First-principles data

Cs<sub>3</sub>GaF<sub>6</sub> (cesium gallium fluoride) [I4/mmm, No. 139] by SevenNet-l3i5+D3(BJ) (machine-learned potential) => heat of formation -2.84 eV atom⁻¹
Pb<sub>4</sub>SnSTe<sub>4</sub> [I4/mmm, No. 139] by HSE => heat of formation -0.40 eV atom⁻¹